First-principles data

PW6B95-D3(BJ)//ωB97X-D3(BJ) predicts that the reactant complex of the gas-phase ligand exchange Sn(CH3)4 + AlCl3 → Sn(CH3)3Cl + Al(CH3)Cl2 (singlet) (remark: not checked against measurements) has a H_rel (298 K, separated reactants as zero) of -48.1 kJ/mol.
RPBE//rev-vdW-DF2 predicts that Ru(CH3NC(CH3)NCH2)(Me-amd) adsorbed on Al/Ru-terminated RuAl(110) (Me-amd: N,N'-dimethylacetamidinate) (remark: the same calculation in rev-vdW-DF2 missed its lab check) has an energy of formation from Ru(s), CH₄(g), NH₃(g) and H₂(g) of 11.32 eV.
HSE06 on r2SCAN geometries predicts that an O atom (bonded to 1 In, 1 Ga and 2 Zn; 2.98 Å from the defect) at an O vacancy with one H 3.6 Å away (charge -1; as H on metal; the missing O was bonded to 3 In; the metals nearest to the vacant site are Ga at 1.7 Å, In at 1.7 Å, In at 2.3 Å, In at 3.1 Å and In at 3.1 Å) in non-crystalline In–Ga–Zn oxide with [In]:[Ga]:[Zn] = 3:1:1 (remark: such values missed their lab check; a learned potential made the glass; it may ionize in a larger cell; metals trap two of the electrons, and in HSE06 such forms are almost never as stable as charge +1) has a ¹⁷O quadrupole coupling constant (C_Q) of -2.44 MHz.
PBEsol predicts that the band of the symmetric Si-N stretch of NH bonded to two Si (mixed with the symmetric Si-C stretch of CH3 bonded to Si; rock of CH3 bonded to Si; one mode per cell) at the reacting site after the step N-H* + SiMe2(NMe2)2 → N-SiMe2(NMe2)* + HNMe2 on β-Si₃N₄(0001) surface terminated with 6.0 NH₂ and 6.0 NH per nm² (computational cell 1.5 nm² in area) (remark: not checked against measurements; the product may have lower forms; less sure, as it couples to atoms that were held; rough, from few k-points) has an IIR per cell (in-plane, x + y) of 26 km/mol.
r2SCAN-D4/SMD//B3LYP-D4 with no outer waters predicts that the aqueous conversion of [Ce(C3H6NO2)(H2O)6]²⁺ (distorted dodecahedral, doublet, ligand bound by 2 carboxyl O) to [Ce(C3H6NO2)(H2O)6]²⁺ (capped trigonal prismatic, doublet, ligand bound by 1 carboxyl O) (ligand, in any protonation state: β-alaninate) (remark: not checked against measurements; Ce's f orbital was held fixed, which can move it by several kJ/mol) has a standard free energy change ΔG° at 25 °C of 4.4 kJ/mol.
r2SCAN on r2SCAN+rVV10 geometries gives intact adsorbed AlEt3 on clean (101)-oriented anatase-type TiO₂ surface (adsorbed at an areal density of 0.86/nm²) (remark: at best metastable, as a reacted form is lower) a ΔE_vac (adsorbate-covered minus adsorbate-free surface) of -0.10 eV.
r2SCAN predicts that a Tc substitutional on Hf in monoclinic HfO₂ [#14] (in the q = +3 charge state) (remark: such values missed their lab check) has an O 1s binding energy shift relative to defect-free bulk in the initial-state approximation (single atom 2.3 Å from the defect centre) of 0.73 eV, an O 1s binding energy shift relative to defect-free bulk in the initial-state approximation (single atom 3.6 Å from the defect centre) of 0.51 eV and an O 1s binding energy shift relative to defect-free bulk in the initial-state approximation (single atom 4.3 Å from the defect centre) of 0.81 eV.
r2SCAN predicts that Ca diffusing by the vacancy mechanism in hexagonal Re [#194] (substituting for Re, as a complex with a vacant Re site) (remark: this method missed its lab check on differences between solutes; may not be converged with the cell's size) has an activation energy of diffusion with equilibrium vacancies of 4.00 eV and an extrinsic diffusion activation energy (fixed vacancy concentration) of 0.75 eV.
optB88-vdW on rev-vdW-DF2 geometries gives an ordered monolayer of the phosphonic acid C4H11O3P (R-PO(OH)2 → RPO3H* + ½ H2, R = butyl) on clean Al(111) single-crystal surface (surface density 3.63 molecules per nm², 1 in each cell) (remark: this kind of calculation missed its lab check; such changes were mostly too negative; noisy by about 0.05 eV; a thicker slab binds a little more weakly) a work function shift ΔΦ on coating of -1.69 eV.
r2SCAN predicts that V on Si's site at the Si core of the Lomer edge dislocation in SiC [F-43m] (Burgers vector 1/2⟨110⟩, line along ⟨110⟩, glide plane (001), core structure: 5/7 ring, one defect per 12.3 Å of line) (remark: the crystal between the cell's cores is strongly sheared) has a V nearest-neighbour distance at the dislocation core (q = 0) of 1.99 angstrom, a Löwdin charge on V at the dislocation core in charge state 0 of 1.13 e, a Hirshfeld magnetic moment of V at the dislocation core in charge state 0 of 0.99 μB, a distance of the lowest-energy site from the dislocation core centre, charge state 0 of 1.9 angstrom and a percentage excess in Voronoi volume, in the pristine core, at its preferred site in charge state 0 of 14.5 %.
HSE06 gives the Fe interstitial in theta-Al₂O₃ (lowest-energy state along the hop path) (remark: the supercell may bias an open shell's anisotropy; not checked against measurements) a lowest eigenvalue of the elastic dipole tensor in charge state +1, with the Fermi level at the VBM (positive for lattice expansion) of 10.6 eV, a middle principal elastic dipole moment at charge +1, Fermi level at VBM (sign convention: positive expands the crystal) of 14.4 eV and a largest principal value of the elastic dipole tensor in charge state +1 with the Fermi level at the VBM (positive for lattice expansion) of 20.8 eV.
r2SCAN gives dissolved Ca in Ti2N [P42/mnm] (rich limits set by the pure elements or spontaneous vacancies, ignoring other compounds) (remark: this method missed its lab check) an equilibrium activation energy Q for diffusion via Ti vacancies in the Ti-rich limit, measured from its lowest-energy site of 5.94 eV and an equilibrium activation energy for diffusion by the Ti vacancy mechanism, relative to its most stable site (N-rich limit) of 3.73 eV.
rev-vdW-DF2 on r2SCAN+rVV10 geometries predicts that one Ar atom in amorphous silicon nitride with excess silicon and 13 at.% incorporated H (SiN:H, simulated as Si₅₂N₅₆H₁₆) (remark: not checked against measurements; the glass is a bond-switching model) has a solution energy at the most stable site (relative to the free gas, negative if bound, median of 5 cells) of 0.04 eV.
r2SCAN predicts that an O atom (bonded to 2 In and 2 Zn; 3.62 Å from the defect) at two interstitial H from a split H2 (charge 0; as one H on metal and a hydroxyl; the metals nearest to either H are Zn at 1.7 Å, Zn at 1.8 Å, In at 2.7 Å, Zn at 2.7 Å and Zn at 2.7 Å) in non-crystalline In–Ga–Zn oxide with [In]:[Ga]:[Zn] = 5:1:6 (remark: such values missed their lab check; a learned potential made the glass) has a ¹⁷O quadrupole coupling constant (C_Q) of -1.97 MHz and an EFG asymmetry parameter η of 0.71.
binary-encounter-Bethe (BEB) theory on Hartree-Fock orbitals with an ωB97M-V threshold predicts that gaseous Mg(OEt)2 (name: diethoxomagnesium) (remark: this method missed its lab check) has a σ_max (total electron-impact ionization) of 16.9 Å².
r2SCAN gives an As substitutional on O in wurtzite ZnO [#186] (M_tot = 0 μ_B at q = +3, M_tot = 1 μ_B at q = +2) (remark: it has rearranged away from the named sites; the same atoms are lower as another defect; a lower electronic state was found; one charge is never the lowest (negative U); one vibration describes it poorly; such values missed their lab check) a Huang–Rhys factor in charge state +3, starting from the geometry of charge state +2 of 40, an effective vibrational energy ħΩ of the charge +3 state along the +3/+2 configuration coordinate of 27 meV and an effective vibrational energy ħΩ of the charge +2 state along the +3/+2 configuration coordinate of 22 meV.
RPBE + harmonic transition-state theory on rescaled r2SCAN geometries and vibrations gives interstitial He diffusion in cubic AuAl₂ [#225] (He takes an Al lattice site and ejects that atom along the path, under 1 bar of He gas, ideal dilute solution with no compound formed) (remark: not checked against measurements) a log₁₀[Φ/(atoms m⁻¹ s⁻¹)] at 100 °C of -28.4, a log₁₀[Φ/(atoms m⁻¹ s⁻¹)] at 400 °C of -8.3 and a log₁₀[Φ/(atoms m⁻¹ s⁻¹)] at 800 °C of 1.1.
r2SCAN+rVV10 on r2SCAN geometries predicts that the recoil ejection of CuH from the surface of initially clean Cu(111) with 13.7 H atoms added per nm² (outward normal recoil on the CuH moiety as a whole, bridging ligands shared with neighbours included, surface coordination 9 Cu-Cu/2 Cu-H/2 H-Cu, Cu 0.79 Å down from the highest atom, 0.66 nm² surface cell, 0 K) (remark: the same calculation in r2SCAN missed its lab check on differences between elements' cohesive energies) has an unrelaxed binding energy of CuH (cost of removal as a neutral unit, all atoms fixed) of 5.52 eV.
HSE06 predicts that the Ca–Mg complex (Ca(Al)–Mg(Al)) in wurtzite AlN (charge 0, spin 1, about Cs symmetry, nucleus: Mg with 4 N at 2.00 to 2.06 Å, part of the defect, 3.3 Å from the atom with the most spin) (remark: the ground state is unsure) has a ²⁵Mg quadrupolar coupling constant CQ of 8.45 MHz, an EFG asymmetry parameter η of 0.06, a spin-up minus spin-down electron count in the atom's Voronoi cell of -0.002 electrons, an integrated s spin density inside the atomic PAW sphere of -0.002 electrons, a net p-electron spin within the atom's projector augmented-wave sphere of -0.001 electrons and a d-orbital spin population in the atom's PAW sphere of 0.002 electrons.
r2SCAN predicts that an H atom (neighbours Ga at 1.56 Å (which has 3 O), In at 2.36 Å (5 O), In at 2.39 Å (5 O); nearest O at 2.52 and 2.57 Å) at an O vacancy holding two H (charge +2; as one H on metal and a hydroxyl; the missing O was bonded to 2 In and 2 Ga; nearest metals Ga at 1.8 Å, In at 2.4 Å, Ga at 2.4 Å, In at 2.4 Å and Ga at 3.4 Å) in In-Ga-O in the amorphous phase (In:Ga at. ratio 3:1) (remark: such values missed their lab check, which had only other elements; a learned potential made the glass) has a C_Q (e²qQ/h) of ²H of 0.079 MHz and an EFG asymmetry parameter η of 0.18.
RPBE//r2SCAN+rVV10 gives the reaction O-Ta(NMe2)4* + N2H4 → O-Ta(NMe2)3(NHNH2)* + HNMe2 (co-reactant's ligand exchange; following O-H* + Ta(NMe2)5 → O-Ta(NMe2)4* + HNMe2; the grafted Ta is bonded to one O of the surface) on OH-terminated α-cristobalite SiO₂(101) with 4.9 OH nm⁻² as single silanols (simulation box cross-sectional area: 1.63 nm2) (remark: not checked against measurements) an energy change on reactant adsorption (adsorbed minus separated) of 0.09 eV, a reaction energy from separated reactants to separated products of -0.50 eV, a reaction energy at the best site found, after byproduct desorption and relative to the separated reactants of -0.88 eV, a ΔE (separated reactants → adsorbed products, before desorption) of -0.28 eV and a gaseous product desorption energy of -0.22 eV.
rev-vdW-DF2 gives solid Al(C8H7F3NO2)3 (C8H7F3NO2 has SMILES Cc1nc(C=C([O-])C(F)(F)F)oc1C) (crystalline molecular solid, Pbca phase, Z = 8 per primitive cell) (remark: this method missed its lab check on differences between like compounds; this functional's sublimation energies depend on the pseudopotentials) a sublimation energy excluding zero-point and thermal contributions of 157.8 kJ/mol, a subl. enthalpy (298 K, ΔE_static − 2RT approximation) of 152.8 kJ/mol, a static sublimation energy without molecular relaxation of 163.6 kJ/mol and an intramolecular energy change on going from the crystal conformation to the relaxed gas-phase conformation of -5.8 kJ/mol.
r2SCAN predicts that a Nb substitutional on Al in CuAu-ordered Ga₀.₅Al₀.₅As (ordered alloy) (remark: the spin is unsure) has a number of singly occupied orbitals in the +2 charge state of 0.0, a number of singly occupied orbitals in the +1 charge state of 1, a number of singly occupied orbitals in the 0 charge state of 2, a Nb local moment for q = +1 (PAW sphere) of 0.71 μB and a Nb local moment for q = 0 (PAW sphere) of 1.32 μB.
r2SCAN+rVV10 predicts that the reaction Si-O + HCl → Si-Cl + H-O of one molecule with one Si-O bond in a-SiOₓ (x = 1.75, Si₄₀O₇₀ model) (at one 1.65 Å bond picked for a low transition state, with the attacked Si bonded to 3 O and 1 Si, and the leaving O to 2 Si at an angle of 135° to the bond, at the transition state) (remark: the glass is a bond-switching model) has a partial charge of the attacked silicon from Bader analysis of 2.28 e, a partial charge (Bader) on the leaving O of -1.47 e, a Bader charge of the molecule-derived Cl of -0.73 e and a Bader charge of the transferred hydrogen of 0.65 e.